Simulation summary

## ordered Sr0.5Ca0.5AuGe in P-6m2
r²SCAN results
heat of formation: -0.77 eV/atom

## LuCd2NbO6 in R3
HSE06 results
heat of formation: -2.33 eV/atom

## Ba4Mn3O9 in Imm2
r2SCAN+U results
heat of formation: -2.59 eV/atom

## PdNb2S5 in Cmcm
r2SCAN+rVV10 results
heat of formation: -0.95 eV/atom

## YB in R-3m
r2SCAN+rVV10 results
heat of formation: -0.43 eV/atom

## RhPdZn2 in Fm-3m
r²SCAN results
heat of formation: -0.56 eV/atom

## BiFeSiO5 in C2/c
r²SCAN results
heat of formation: -2.05 eV/atom

## LaGdMoO6 in C222
r²SCAN results
heat of formation: -3.15 eV/atom

## TaMoO4 in P21/c
r2SCAN+U results
heat of formation: -2.72 eV/atom

## Na2ThS3 in Immm
HSEsol results
heat of formation: -1.81 eV/atom

## Tl2HgSnSe4 in I-42m
r2SCAN+rVV10 results
heat of formation: -0.44 eV/atom

## RbLiTe in P4/nmm
r2SCAN+rVV10 results
heat of formation: -1.25 eV/atom

## KB3O5 in Cc
r²SCAN results
heat of formation: -2.57 eV/atom
experiment: K2B6O10 (phase not stated): formation enthalpy -1107.4 kcal/mol, or -2.6679 eV/atom (polycrystal, 298 K, solution calorimetry)

## MgI2O8 in C2/c
r²SCAN results
heat of formation: -0.62 eV/atom

## Mn6FeAlSi2 in P21
r²SCAN results
heat of formation: -0.22 eV/atom

## Mn(OH)Br in C2/m
r2SCAN+rVV10 results
heat of formation: -1.39 eV/atom